Calculated properties

When a vacancy of O in monoclinic HfO2 (space group P21/c) (on the O site with 4 Hf neighbours at a mean 2.20 Å, net spin 1 μB at charge -1 and 2 μB at charge -2) is calculated with HISS (remark: the spin is unsure; from an extrapolated curve; such barriers missed their lab check, and real ones can be far lower), the Marcus-theory energy barrier to electron capture, initial charge -1 is 0.12 eV. We ran r2SCAN meta-GGA on a Sb-vacancy complex (Sb_Si–V_Si) in Si-I (total spin moment of 0 μB in the +1 charge state and 1 μB in the 0 charge state) (remark: the spin is unsure; other motions may carry the capture; such barriers missed their lab check, and real ones can be far lower) and found that its Marcus-theory energy barrier to electron capture, initial charge +1 is 1.51 eV. We ran DD-r2SCAN on an Os dopant on a Si site (Os_Si) in beta-Si3N4 (space group P63/m, hexagonal) (N↑ − N↓ equivalent to 1 μB at q = -1 and 0 μB at q = -2, higher-lying local minimum at q = -2) (remark: one charge is never the lowest (negative U); a lower electronic state was found; such barriers missed their lab check, and real ones can be far lower) and found that its Marcus-theory energy barrier to electron capture, initial charge -1 is 0.24 eV. When Mn on Ga's site next to a vacancy of Ga in wurtzite GaN (space group P63mc) (net spin 1 μB at charge +2 and 2 μB at charge +1) is calculated with r2SCAN meta-GGA (remark: the spin is unsure; may be a broken-symmetry spin state; other motions may carry the capture; such barriers missed their lab check, and real ones can be far lower), the Marcus-theory energy barrier to electron capture, initial charge +2 is 2.03 eV. We ran r2SCAN meta-GGA on a Pd dopant on a Si site (Pd_Si) in 4H-SiC (Si_h site, net magnetic moment 3 μB when the charge is -1 and 2 μB when it is -2) (remark: such barriers missed their lab check, and real ones can be far lower) and found that its Marcus-theory energy barrier to electron capture, initial charge -1 is 0.02 eV. When a Pb dopant on a Si site (Pb_Si) in quartz (SiO2) (space group P3221, trigonal) (total spin moment of 0 μB in the 0 charge state and 1 μB in the -1 charge state) is calculated with HISS (remark: such barriers missed their lab check, and real ones can be far lower), the Marcus hole-capture barrier, q = -1 is 2.45 eV.